Formula; Symmetry; System; Theory; Remark; Theoretical VBM–CBM gap [eV]; measured
Cd3Sc3Sb3SeS2; Cm; -; PBE0; -; 1.89; -
GaAl4N5; I-4; -; hybrid DFT (HSE06); -; 4.61; -
GaAlPN; Pmm2; -; hybrid DFT (HSE06); doubtful; 0.36; -
CaZnO2; Cmcm; -; hybrid DFT (HSE06); -; 3.92; -
antifluorite Na2O; -; -; HSE06@PBE; -; 3.48; -
GeTiO4; Cc; ε_biax = +2% in the (100) plane, all other strains zero; r2SCAN+D3(BJ)-ATM+SOC; -; 4.70; -
Ga3P2As; P3m1; ε_biax = -1.5% in the (0001) plane; r2SCAN0; -; 2.77; -
wurtzite CdSe; -; -; hybrid DFT (HSE06); -; 1.55; band gap 1.74 eV (hexagonal)